## Mn substituting for Al at the coincidence interface of Al-terminated θ-CuAl2(001) with Ti(0001), occupying the Al lattice site 1.3 Å from the boundary plane, 1.08 nm² of interface per impurity atom, 3:15 surface cell coincidence, in-plane misorientation 15°, Ti slab strained by 0.1% and -3.6%
r2SCAN results
remark: not checked against measurements; an idealized interface, with no sites tried inside the Ti; the partner has distorted; the host has moments that may be an artifact; the interface was relaxed in a higher electronic state
segregation energy from a substitutional site in bulk CuAl2 (negative if bound): -0.16 eV